Simulation summary

Compound	Symmetry	System	Theory	Remark	Result
La4SbO4I	P2/m, monoclinic	(101) slab	r2SCAN+D4	-	E_surf 0.68 J m-2
GaAuSr2S4	C2/m, monoclinic	treated as non-magnetic	r2SCAN	-	calculated density 4.67 g/cm^3; atomization energy per atom 4.22 eV atom⁻¹
MnCr2Ti3Ge3	Amm2, orthorhombic	-	r2SCAN	-	calculated band gap 0.00 eV
GaInSb4	Pm, monoclinic	-	r2SCAN+rVV10	-	formation energy from the elements -0.11 eV atom⁻¹
ScVCoB6	Pmma	-	the RPA on the bulk modulus (on r2SCAN's orbitals)	-	B0 (RPA) 237 GPa
Sr2GeO4	P21/m	-	the learned potential PET-MAD, at its own relaxed structure and not DFT's	-	equilibrium volume predicted by a machine-learned interatomic potential 15.98 Å³/atom; E_f (MLIP energies, MLIP-relaxed geometries) -2.714 eV atom⁻¹; machine-learned force field energy above the hull of competing phases at MLFF-optimised geometries 45 meV per atom
CrZr3Hf12C16	Im-3m, cubic	-	r2SCAN	-	calculated density 11.10 g/cm^3; ΔE vs. competing phases 42 meV per atom; atomization energy per atom 7.80 eV atom⁻¹; electronic density of states at the Fermi level N(EF) 0.20 per eV per atom
Sn3Sb4	P-43m, cubic	(310) slab	r2SCAN+rVV10	may be polar	E_surf 0.59 J m-2